Al2 C1 in P-3m1, No. 164, (11-20) facet, 7.7 Å thin film by DFT (LDA) -> work function φ 4.73 eV
Nb4 Ti4 Zn1 in I4/mmm, No. 139, (100) facet, 4.7 Å thin film by DFT (LDA) -> work function φ 3.17 eV
ZrPtGe in Pnma, (001) surface, 11.5 Å film by r²SCAN+SOC -> work function φ 4.05 eV
Mg3 Pd2 Rh1 Y3 in P-62m, No. 189, (10-10) facet, 6.3 Å thin film by DFT-PBEsol -> work function φ 3.26 eV
Ge1 Ni1 Ti1 in Pnma, No. 62, (010) facet, 5.6 Å thin film by DFT (LDA) -> work function φ 4.50 eV
Pt1 Te1 Y2 in R3m, No. 160, (11-20) facet, 10.3 Å thin film by r²SCAN+SOC -> work function φ 3.38 eV
Co2 Sn1 Zr2 in P4/mbm, No. 127, (100) facet, 7.1 Å thin film by DFT (LDA) -> work function φ 3.84 eV
Ag2 Pd1 in I4/mmm, No. 139, (001) facet, 11.8 Å thin film by DFT (LDA) -> work function φ 4.87 eV
CV2, (110) film, about 7 Å thick, with Mo for the outermost V by DFT-PBEsol -> work function φ 3.51 eV
Cu2 Gd1 Si2 in I4/mmm, No. 139, (100) facet, 4.0 Å thin film by DFT (r2SCAN) -> work function φ 4.03 eV
Ge1 Mn2 Si1 Y1 in I4mm, No. 107, (100) facet, 7.7 Å thin film by DFT (LDA) -> work function φ 4.43 eV
Ge2 Pd2 Y1 in I4/mmm, No. 139, (100) facet, 4.2 Å thin film by r²SCAN+SOC -> work function φ 4.51 eV
Li2MgIn in Fm-3m, (110) surface, 14.1 Å film by hybrid DFT (HSE06) -> work function φ 3.81 eV
Al1 Hf4 P1 in P4/mcc, No. 124, (101) facet, 4.1 Å thin film by DFT-PBEsol -> work function φ 3.89 eV
Ga in Cmcm, (010) surface, 4.0 Å film by DFT (r2SCAN) -> work function φ 4.58 eV; vs lab value: Ga (Cmce): work function 4.4 eV (polycrystal)
Nb1 Ni1 Te5 in Cmcm, No. 63, sheet, 2-layer-thick film by HSEsol -> work function φ 4.95 eV
Co1 Ni1 Pd2 in R3m, No. 160, (11-20) facet, 4.0 Å thin film by DFT (LDA) -> work function φ 4.74 eV
Co2 Si3, (0001) film, with a thickness of about 9 Å by DFT (LDA) -> work function φ 4.81 eV
Sn1 V1 W1 in I4/mmm, No. 139, (101) facet, 9.4 Å thin film by r²SCAN+SOC -> work function φ 3.94 eV
In3 Pd2 in P-3m1, No. 164, (11-20) facet, 6.8 Å thin film by hybrid DFT (HSE06) -> work function φ 4.33 eV
Al1 Mg1 Pd1 Pt1 in F-43m, No. 216, (110) facet, 4.4 Å thin film by r²SCAN+SOC -> work function φ 4.21 eV
δ-Pd2Al3, (10-10) facet, 18.2 Å thin film by DFT (r2SCAN) -> work function φ 4.55 eV
Ag1 Fe1 Sc2 in P4/mmm, No. 123, (110) facet, 6.6 Å thin film by DFT (r2SCAN) (remark: doubtful) -> work function φ 3.82 eV
IrZnIn2 in P63/mmc, (11-20) surface, 11.1 Å film by hybrid DFT (HSE06) -> work function φ 4.40 eV
LaCu3Ge2 in P63/mmc, (10-10) surface, 7.1 Å film by hybrid DFT (HSE06) -> work function φ 3.52 eV
Bi2 Pd1 Sn3 Sr3 in P-62m, No. 189, (10-10) facet, 7.1 Å thin film by hybrid DFT (HSE06) (remark: doubtful) -> work function φ 2.77 eV
Al3 Co1 in P6_3/mmc, No. 194, (0001) facet, 15.0 Å thin film by rVV10 -> work function φ 3.82 eV
Cu2 Pt3 W1 in P4/mmm, No. 123, (101) facet, 8.0 Å thin film by DFT-PBEsol -> work function φ 5.30 eV
SrGaSi in P-6m2, (11-20) surface, 10.4 Å film by DFT (r2SCAN) -> work function φ 3.67 eV
Nb2 Ti1 in I4/mmm, No. 139, (001) facet, 9.6 Å thin film by DFT (r2SCAN) -> work function φ 3.70 eV
PtVMoSe6, neutral Se vacancy (next to 2 Mo and 1 Pt) in a sheet, 27-atom cell by MS-PBEl (remark: doubtful) -> work function φ 5.21 eV
Sr2Sb2Te in I4/mmm, (100) surface, 6.4 Å film by r²SCAN+SOC -> work function φ 3.84 eV